Computed values

1. Ba₃SrGa₄Si₄ (No. 187), -2.25% uniaxial strain along [0001], other dimensions held: r2SCAN calculated band gap 0.00 eV
2. Ag₄Au₄SeS₃ (No. 8): optB86b-vdW calculated band gap 0.87 eV
3. antifluorite K₂Te, +4.5% uniaxial strain along [001], other dimensions held: HSE06 calculated band gap 2.76 eV
4. zinc-blende HgSe (F-43m), -3% biaxial strain in the (111) plane, other dimensions held: PBEsol calculated band gap 0.00 eV; vs experiment: unstrained HgSe (F-43m): band gap 0.0 eV (zero-gap material)
5. MgCd₄S₅ (No. 82): HSE06 calculated band gap 2.54 eV
6. MnCrB₂ (No. 38), on the lattice of WCrB2: HSE06 calculated band gap 0.00 eV
7. CuAgCdGeS₂Te₂ (No. 5): evGW0@r2SCAN calculated band gap 0.52 eV
8. BaNi₂Cd (No. 166): HSE06 calculated band gap 0.00 eV